Calculated properties

At the r2SCAN+rVV10 level, the reaction SiH3Cl → SiH3* + Cl* (with one of the surface's OH pulled off it and onto the Si in the product's settled form, so that the unit has no bond to the surface) on amorphous Al2O3 with 7.2×10¹⁴ OH/cm² (1.11 nm² cell) (remark: not checked against measurements; a product has no bond to the surface, and might desorb; one patch of a glass that a learned potential made; the slab has a lower form) shows a reaction energy before product desorption, relative to the separated reactants, with the surface annealed of -1.07 eV.
According to optB88-vdW//r2SCAN+rVV10, the reaction F* + Hf(MeCp)2Me(OMe) → OMe* + Hf(MeCp)2MeF (Hf(MeCp)2Me(OMe) = methoxo(methyl)bis(methylcyclopentadienyl)hafnium) on amorphous Si3N4 surface with 4.3 F atoms and 4.3 NH groups per nm² (1.16 nm² cell) (remark: not checked against measurements; its edge-sharing tetrahedra may be unusually reactive; one patch of a glass that a learned potential made; the slab has a lower form) has a ΔE_rxn (separated reactants → adsorbed products) of -1.37 eV, a reaction energy between isolated reactants and isolated products of -0.29 eV and a byproduct desorption energy, E_des of 1.08 eV.
At the transition-state theory on rev-vdW-DF2//r2SCAN+rVV10 level, (dimethylamino)trimethylsilane adsorbed on bare cubic TaN(100), distorted (1.54 nm² cell, gas at 10 Pa) (remark: not checked against measurements; a structure isn't fully relaxed; its electronic state is in doubt; the ideal slab's distortion is peculiar to this cell) shows a lg θ_eq for molecular adsorption at 250 °C, with no reactions considered of -5.9.
At the transition-state theory on rev-vdW-DF2//r2SCAN+rVV10 level, tetrakis(tert-butoxo)hafnium adsorbed on 4H-SiC(0001) slab with every top-layer silicon atom terminated by one hydrogen atom (1.56 nm² cell) (remark: not checked against measurements; on the hexagonally stacked one of this polytype's two terraces) shows a common logarithm of k_des in s⁻¹ for the molecularly adsorbed species leaving intact at 150 °C of 12.1.
At the transition-state theory on optB88-vdW//r2SCAN+rVV10 level, the reaction [C6H17N2Si]* + Ru(C6H6)(chd) → [C6H17N2Si]Ru(C6H6)* + chd (Ru(C6H6)(chd) = (benzene)(1,3-cyclohexadiene)ruthenium) at a full inhibitor layer of bis(dimethylamino)dimethylsilane (bound by SiMe2(NMe2)2 → SiC6H17N2* + ½ H2; 1.9 per nm²) on clean (0001) surface of ruthenium (1.57 nm² cell, gas at 10 Pa) (remark: not checked against measurements; from a constrained structure, not a true saddle; the true top may be higher; with estimated vibrations) shows a log10 of the net turnover frequency in s⁻¹ at 150 °C, neglecting competing reactions of -23.3.
At the transition-state theory on rev-vdW-DF2//r2SCAN+rVV10 level, bis(cyclopentadienyl)nickel adsorbed on Si(100)-(2×1):H with one H per dimer atom (1.18 nm² cell) (remark: not checked against measurements) shows an Arrhenius activation energy of molecular desorption at 250 °C of 0.37 eV, a common logarithm of k_des in s⁻¹ for the molecularly adsorbed species leaving intact at 150 °C of 11.6, a common logarithm of k_des in s⁻¹ for the molecularly adsorbed species leaving intact at 250 °C of 12.5 and a common logarithm of k_des in s⁻¹ for the molecularly adsorbed species leaving intact at 350 °C of 13.0.
At the transition-state theory on rev-vdW-DF2//r2SCAN+rVV10 level, the reaction C4H9S* + H2O → BuSH + OH* at a full inhibitor layer of butanethiol (bound by BuSH + OH* → C4H9S* + H2O; 3.8 per nm²) on amorphous-like RuO2 layer on Ru(0001) with 3.8 surface OH per nm² (modelling Ru's native oxide) (1.57 nm² cell, gas at 10 Pa) (remark: r2SCAN+rVV10 missed its lab check on layers' densities and losses; a higher saddle may lie on the way; a structure isn't fully relaxed; its electronic state is in doubt; one patch of a glass that a learned potential made; the loss may only thin the layer) shows a log10 of the net turnover frequency in s⁻¹ at 150 °C, neglecting competing reactions of -12.4, a log10 of the net turnover frequency in s⁻¹ at 250 °C, neglecting competing reactions of -9.8, a log10 of the net turnover frequency in s⁻¹ at 350 °C, neglecting competing reactions of -8.1 and a log10 of the net turnover frequency in s⁻¹ at 450 °C, neglecting competing reactions of -6.8.
According to transition-state theory on rev-vdW-DF2//r2SCAN+rVV10, the reaction Ru(EtCp)2 → C14H17Ru* + H* (by C-H scission; Ru(EtCp)2 = bis(ethylcyclopentadienyl)ruthenium) at a full inhibitor layer of aniline (bound by aniline → C6H6N* + ½ H2; 4.3 per nm²) on clean (110) surface of NiAl (0.92 nm² cell, gas at 10 Pa) (remark: not checked against measurements; from a constrained structure, not a true saddle; the final products' energy is unknown; with estimated vibrations) has a log10 of the net turnover frequency in s⁻¹ at 150 °C, neglecting competing reactions of -38.9, a log10 of the net turnover frequency in s⁻¹ at 250 °C, neglecting competing reactions of -31.5 and a log10 of the net turnover frequency in s⁻¹ at 350 °C, neglecting competing reactions of -26.5.
At the transition-state theory on r2SCAN+rVV10 level, the reaction [C6H3N3]H* + RuO4 → [C6H3N3]ORuO2(OH)* at a full inhibitor layer of benzotriazole (bound by benzotriazole → C6H4N3* + ½ H2; 5.0 per nm²), less one molecule per cell, on bare TiN(100) (1.78 nm² cell, gas at 10 Pa) (remark: not checked against measurements; the adsorbed precursor is ionized, so this holds only at about one per cell; with estimated vibrations) shows a log10 of the net turnover frequency in s⁻¹ at 250 °C, neglecting competing reactions of -3.9 and a log10 of the net turnover frequency in s⁻¹ at 350 °C, neglecting competing reactions of -3.4.
According to transition-state theory on r2SCAN+rVV10, the reaction HfCl4 → HfCl3* + Cl* at a full inhibitor layer of phenylphosphonic acid (bound by PhPO3H2 → PC6H6O3* + ½ H2; 4.7 per nm²), less one molecule per cell, on clean (111) surface of copper (1.48 nm² cell, gas at 10 Pa) (remark: not checked against measurements; from a constrained structure, not a true saddle; the inhibitors move aside, over an unknown barrier; the rate leaves out the wait in a deeper state, so may be far too fast; the top may be a constrained point on the way into the layer; with estimated vibrations) has a log₁₀ of the Arrhenius prefactor for the surface reaction starting from the adsorbed state, in s⁻¹, at 250 °C of 12.1 and a log10(k/s⁻¹) from the adsorbed state at 250 °C of 8.7.
According to r2SCAN+rVV10, the reaction Ru(chd)(cymene·H)* + H2 → Ru(cymene·H)(H2)* + chd on amorphous WO3 with 4.1 OH per nm² (a model of tungsten's native oxide), carrying the product of O-H* + Ru(cymene)(chd) → O-Ru(chd)(cymene·H)* (1.46 nm² cell) (remark: not checked against measurements; one patch of a glass that a learned potential made) has a reaction energy between isolated reactants and isolated products of 0.85 eV.
At the HSE06-D3(BJ)//r2SCAN+rVV10 level, the reaction O-H* + Ru(tmm)(CO)3 → O-Ru(CO)3(tmm·H)* (Ru(tmm)(CO)3 = tricarbonyl(trimethylenemethane)ruthenium) at a full inhibitor layer of ethanol (bound by EtOH + OH* → C2H5O* + H2O; 3.4 per nm²), less one molecule per cell, on amorphous MoO3 with 4.1 OH per nm² (a model of molybdenum's native oxide) (1.46 nm² cell) (remark: not checked against measurements; a higher saddle may lie on the way; a structure isn't fully relaxed; from a constrained structure, not a true saddle; one patch of a glass that a learned potential made) shows an E_TS − E(separated reactants) of 0.29 eV, a surface reaction barrier starting from the adsorbed state of 1.08 eV and a change in transition-state energy on inhibition, inhibited minus uninhibited, most favourable site on each surface of 0.31 eV.
According to transition-state theory on rev-vdW-DF2//r2SCAN+rVV10, the reaction MoH2(C5H5)* + H2 → MoH3* + CpH on methylated amorphous SiO2 (a model of SiOCH), with 2.8 Si-CH3 and 1.4 OH per nm², carrying the product of O-H* + MoCp2H2 → O-MoH2(C5H5)* + CpH (1.45 nm² cell, gas at 10 Pa) (remark: not checked against measurements; a higher saddle may lie on the way; an unconfirmed saddle; one patch of a glass that a learned potential made; the slab may have a lower form) has an Arrhenius activation energy for reaction from the adsorbed state (250 °C) of 0.74 eV, a log10(k/s⁻¹) from the adsorbed state at 250 °C of 5.5 and a log10 γ (γ = reaction probability per collision) at 250 °C of -27.9.
According to transition-state theory on r2SCAN+rVV10, the reaction MoCl5 → MoCl4* + Cl* at a full inhibitor layer of phenol (bound by phenol → C6H5O* + ½ H2; 2.7 per nm²), less one molecule per cell, on clean (110) surface of tungsten (1.48 nm² cell, gas at 10 Pa) (remark: not checked against measurements; with estimated vibrations) has a log10 of the net turnover frequency in s⁻¹ at 250 °C, neglecting competing reactions of 4.1, a log10 of the net turnover frequency in s⁻¹ at 400 °C, neglecting competing reactions of 4.1 and a log10 of the net turnover frequency in s⁻¹ at 550 °C, neglecting competing reactions of 4.0.
According to transition-state theory on ωB97M-V//r2SCAN+rVV10, the reaction MoO2Cl2 → MoO2Cl* + Cl* (with one of the surface's O pulled off it and onto the Mo in the product's settled form) on amorphous HfO2 with a surface F density of 6.7 nm⁻² (1.19 nm² cell, gas at 10 Pa) (remark: r2SCAN+rVV10 missed its lab check on sticking probabilities; one patch of a glass that a learned potential made; the slab has a lower form) has a log k_b (base 10, backward reaction, s⁻¹) at 250 °C of 1.9.
According to transition-state theory on ωB97M-V//r2SCAN+rVV10, the reaction [C4H10O3P]H* + Hf(NMe2)4 → [C4H10O3P]Hf(NMe2)3* + HNMe2 (Hf(NMe2)4 = tetrakis(dimethylamido)hafnium) at a full inhibitor layer of butylphosphonic acid (bound by BuPO3H2 + OH* → PC4H10O3* + H2O; 4.5 per nm²), less one molecule per cell, on hydroxylated monoclinic ZrO2(-111) facet bearing 4.5 bridging OH groups per square nanometer (1.33 nm² cell, gas at 10 Pa) (remark: not checked against measurements; a chelated product may be lower; the reference layer relaxed to a lower form; with estimated vibrations) has a base-10 logarithm of the product desorption rate constant in s⁻¹ at 250 °C of 6.7.
According to transition-state theory on rev-vdW-DF2//r2SCAN+rVV10, MoO2Cl2 adsorbed on a full inhibitor layer of bis(dimethylamino)dimethylsilane (bound by SiMe2(NMe2)2 → SiC4H12N* + C2H6N*; 1.3 per nm²), less one molecule per cell, on clean (001) surface of C54-TiSi2 (1.57 nm² cell) (remark: not checked against measurements; its electronic state is in doubt; the slab has a lower form; with estimated vibrations) has an Arrhenius activation energy of molecular desorption at 400 °C of 4.61 eV, a common logarithm of k_des in s⁻¹ for the molecularly adsorbed species leaving intact at 250 °C of -26.5, a common logarithm of k_des in s⁻¹ for the molecularly adsorbed species leaving intact at 400 °C of -16.6 and a common logarithm of k_des in s⁻¹ for the molecularly adsorbed species leaving intact at 550 °C of -10.3.
According to r2SCAN+rVV10, the reaction Ru(tmm)(CO)3 → C7H5O3Ru* + H* (by C-H scission; Ru(tmm)(CO)3 = tricarbonyl(trimethylenemethane)ruthenium) at a full inhibitor layer of butylphosphonic acid (bound by BuPO3H2 → PC4H10O3* + ½ H2; 5.4 per nm²), less one molecule per cell, on clean (0001) surface of cobalt (1.47 nm² cell) (remark: an unconfirmed saddle; the inhibitors move aside, over an unknown barrier) has a transition-state C–H distance (reacting atoms) of 1.76 Å, a transition-state H–Co distance (reacting atoms) of 1.49 Å and a transition-state C–Co distance (reacting atoms) of 2.06 Å.
According to transition-state theory on rev-vdW-DF2//r2SCAN+rVV10, the reaction O-H* + Ru(EtCp)2 → O-Ru(EtCp)* + EtCpH (Ru(EtCp)2 = bis(ethylcyclopentadienyl)ruthenium) on hydroxylated (0001) surface of hexagonal La2O3 with 10.0 OH groups per nm² (1.20 nm² cell, gas at 10 Pa) (remark: this method missed its lab check on sticking probabilities; the slab has a lower form; the surface has many forms, and lower ones may exist) has an Arrhenius activation energy for reaction from the adsorbed state (250 °C) of 2.13 eV, a log10(k/s⁻¹) from the adsorbed state at 250 °C of -8.3, a log k_b (base 10, backward reaction, s⁻¹) at 250 °C of 10.3 and a log10 γ (γ = reaction probability per collision) at 250 °C of -19.3.
According to r2SCAN+rVV10, the reaction MoCl5 → MoCl4* + Cl* at a full inhibitor layer of (dimethylamino)dimethyl(3,3,3-trifluoropropyl)silane (bound by SiMe2(C2H4CF3)(NMe2) → SiC7H15NF3* + ½ H2; 2.0 per nm²), less one molecule per cell, on clean (110) surface of molybdenum (1.54 nm² cell) (remark: not checked against measurements; other bonds change too) has a ΔE_rxn (separated reactants → adsorbed products) of -7.72 eV.
According to transition-state theory on ωB97M-V//r2SCAN+rVV10, the reaction O-H* + MoCl5 → O-MoCl4* + HCl on GaN(0001) with 3/4 ML OH and 1/4 ML H2O on the top-layer Ga atoms (1.05 nm² cell, gas at 10 Pa) (remark: r2SCAN+rVV10 missed its lab check on sticking probabilities; a higher saddle may lie on the way; a lower, reacted state exists; other bonds change too; the polar slab has an unscreened field; the slab has a lower form) has a log k_b (base 10, backward reaction, s⁻¹) at 250 °C of 4.5.
At the HSE06-D3(BJ)//r2SCAN+rVV10 level, the reaction Si3H8 → SiH(SiH3)2* + H* on Si0.5Ge0.5(100)-(2×1):Cl (1 Cl per dimer atom) (1.22 nm² cell) (remark: r2SCAN+rVV10 missed its lab check on barriers; one random arrangement of the alloy) shows a surface reaction barrier starting from the adsorbed state of 1.65 eV and an E_TS − E(separated reactants) of 1.22 eV.
According to transition-state theory on r2SCAN+rVV10, the reaction SiMe3(NMe2) → SiMe3* + NMe2* (SiMe3(NMe2) = (dimethylamino)trimethylsilane) on clean (111) surface of rhodium (0.99 nm² cell, gas at 10 Pa) (remark: this method missed its lab check on sticking probabilities; crowded by its periodic images; from a constrained structure, not a true saddle; r2SCAN+rVV10's magnetism here may be an artefact; the product can fall back, so it assumes a further step that takes 1 s; with estimated vibrations) has a log10 of the net turnover frequency in s⁻¹ at 150 °C, neglecting competing reactions of 4.3, a log10 of the net turnover frequency in s⁻¹ at 250 °C, neglecting competing reactions of 3.7, a log10 of the net turnover frequency in s⁻¹ at 350 °C, neglecting competing reactions of 1.2 and a log10 of the net turnover frequency in s⁻¹ at 450 °C, neglecting competing reactions of -0.9.
At the transition-state theory on rev-vdW-DF2//r2SCAN+rVV10 level, the reaction Ru(dmpd)2 → C14H21Ru* + H* (by C-H scission; Ru(dmpd)2 = bis(2,4-dimethylpentadienyl)ruthenium) on clean (111) surface of platinum (1.07 nm² cell, gas at 10 Pa) (remark: this method missed its lab check on sticking probabilities; a higher saddle may lie on the way; its electronic state is in doubt) shows a log k_b (base 10, backward reaction, s⁻¹) at 250 °C of 6.8 and a log10 γ (γ = reaction probability per collision) at 250 °C of 0.0.